Computed values

trigonal C2GeSn3 in #156 by r2SCAN → N(E) within ~0.4 eV of EF 0.152 states/eV per atom
monoclinic C5Ta3Ti2 in #12, neutral Ta vacancy defect (site 1 of 2), 30-atom cell by PBEsol → N(E) within ~0.4 eV of EF 0.252 states/eV per atom
orthorhombic AlC4Hf2Ti in #47 by PBE → N(E) within ~0.4 eV of EF 0.286 states/eV per atom
Mn5Si3-type Si3Y5, substitutional In impurity at the Si site, 1 in 12 by r2SCAN → N(E) within ~0.4 eV of EF 0.574 states/eV per atom
hexagonal PbS2Ta in #194, substitutional Nb impurity at the Ta site, 25% Nb by PBEsol (remark: doubtful: differences from other cells or methods may come from unequal k-meshes, smearings or other settings) → N(E) within ~0.4 eV of EF 0.331 states/eV per atom
orthorhombic AuLa in #63, under -0.5% of biaxial strain in the (001) plane by r2SCAN → N(E) within ~0.4 eV of EF 0.726 states/eV per atom
trigonal C5Si3Ta2 in #156, substitutional B impurity at the C site (site 5 of 5), 5% B by LAK → N(E) within ~0.4 eV of EF 0.144 states/eV per atom
monoclinic S8Sn2TiZr in #10 by rev-vdW-DF2 → N(E) within ~0.4 eV of EF 0.171 states/eV per atom
RuSi2 in Fm-3m by RPBE (remark: doubtful) → N(E) within ~0.4 eV of EF 0.634 states/eV per atom
trigonal HfPRu in #157, neutral P vacancy defect (next to 6 Hf and 3 Ru), 27-atom cell by PBEsol → N(E) within ~0.4 eV of EF 0.486 states/eV per atom
monoclinic HfMoN2Ti2 in #5 by rSCAN → N(E) within ~0.4 eV of EF 0.570 states/eV per atom
monoclinic NbSe4TaTe4 in #3 by PBE+SOC → N(E) within ~0.4 eV of EF 0.316 states/eV per atom
orthorhombic Si2TiV in #47, neutral antisite Ti on the vanadium sublattice, 32-atom cell by r2SCAN → N(E) within ~0.4 eV of EF 0.618 states/eV per atom
rhombohedral C2NbTi in #166, substitutional B impurity at the C site, 1 in 14 by WC → N(E) within ~0.4 eV of EF 0.315 states/eV per atom
monoclinic Pt7Si8Ti in #6 by PBEsol → N(E) within ~0.4 eV of EF 0.368 states/eV per atom
CaF2-type NiSi2, neutral Si vacancy defect, 24-atom cell by LDA → N(E) within ~0.4 eV of EF 0.298 states/eV per atom
orthorhombic Ag5CuSn2 in #25, substitutional Ge impurity at the Sn site (site 1 of 2), 25% Ge by PBE (remark: doubtful) → N(E) within ~0.4 eV of EF 0.263 states/eV per atom
C15 ZrFe2 in Fd-3m, Ta substituting for Zr, 12.5% Ta by LDA → N(E) within ~0.4 eV of EF 1.224 states/eV per atom, spin polarization P close to the Fermi level -16.37 %, net μ_spin per cell 19.41 Bohr magnetons, maximum atom-resolved spin moment 1.399 Bohr magnetons
tetragonal Al in #139, substitutional Zn dopant, 1 in 36 by PBE → N(E) within ~0.4 eV of EF 0.396 states/eV per atom
Ti3Sb in Pm-3n, P substituting for Sb, 12.5% P by PBE → N(E) within ~0.4 eV of EF 1.433 states/eV per atom
hexagonal As4MgRh6 in #187, substitutional Pt impurity at the Rh site (4-fold site), 1 in 18 by PBE → N(E) within ~0.4 eV of EF 0.460 states/eV per atom
trigonal MoN2W in #156, neutral N vacancy defect (site 2 of 4), 32-atom cell by PBE → N(E) within ~0.4 eV of EF 0.409 states/eV per atom
monoclinic CoFeNiPt in #10, substitutional Zn impurity at the Fe site, 25% Zn by LDA → N(E) within ~0.4 eV of EF 1.039 states/eV per atom, spin polarization P close to the Fermi level -41.58 %, net μ_spin per cell 17.54 Bohr magnetons, maximum atom-resolved spin moment 2.767 Bohr magnetons
Mn2NH in R-3m, neutral H vacancy, 28-atom cell by r2SCAN → N(E) within ~0.4 eV of EF 0.498 states/eV per atom, spin polarization P close to the Fermi level 5.88 %, net μ_spin per cell 40.24 Bohr magnetons, maximum atom-resolved spin moment 2.726 Bohr magnetons